Simulation summary

MACE-MPA-0 (machine-learned potential) run on monoclinic Cd5S2SeTe2 (space group Cm), neutral point defect Se_Te (site 1 of 2), 30-atom cell, μi = μi(pure element) finished: formation energy = -0.4 eV
DFT-PBE run on HfZr3O8 (space group I-42m), neutral Zr vacancy (site 2 of 2), 24-atom cell, from the pure elements finished: formation energy = 15.9 eV
DFT-PBEsol run on In5P2AsSb2 (space group Cm), neutral Sb-on-In antisite (next to 3 P and 1 Sb), 30-atom cell, from the pure elements finished: formation energy = 1.5 eV
DFT-PBEsol run on InGa2Al3N6 (space group P3m1), neutral In-on-Ga antisite (site 2 of 2), 36-atom cell, from the pure elements finished: formation energy = 1.5 eV
WC run on trigonal Cd3Be3S5Se (space group P3m1), neutral point defect V_Be (site 3 of 3), 36-atom cell, μi = μi(pure element) (remark: doubtful: it includes the strain energy of another functional's geometry) finished: formation energy = 3.9 eV
MACE-MPA-0 (machine-learned potential) run on trigonal titanium tantalum aluminum carbide Ti3Ta3Al2C4 (space group P-3m1), neutral point defect Ti_i, 48-atom cell, μi = μi(pure element) finished: formation energy = 2.6 eV
PET-OMat-S (machine-learned potential) run on 4H-ZnS (space group P63mc), neutral S vacancy (site 2 of 2), under +1.6% of biaxial strain in the (0001) plane, 32-atom cell, Zn-rich finished: formation energy = 2.0 eV
LAK run on trigonal Cd3S2Se (space group P31m), neutral point defect V_Se, 36-atom cell, μi = μi(pure element) (remark: doubtful: it includes the strain energy of another functional's geometry) finished: formation energy = 2.2 eV